LAK on r2SCAN geometries run on low-density amorphous InGaZnO₄ (5.53 g/cm³), Ga atom (bonded to 4 O at 1.82 to 1.90 Å) (the higher in coupling of 2 such), quenched structure 7, no defects (remark: such values missed their lab check; a learned potential made the glass) finished: ⁷¹Ga quadrupolar coupling constant C_Q = -18.1 MHz